Calculated properties

According to r2SCAN meta-GGA, the neutral Vac_Ga defect in wurtz-stannite AgCd2GaS4 (Ga-rich) has an energy of formation of 5.05 eV.
At the r2SCAN meta-GGA level, a self-trapped hole (STH) in silver tetrafluoroaurate (AgAuF4) [I4/mcm, tetragonal] shows an energy gain upon self-trapping of 0.04 eV, an energy level above the valence band maximum of 0.26 eV and a lattice deformation energy of 0.22 eV.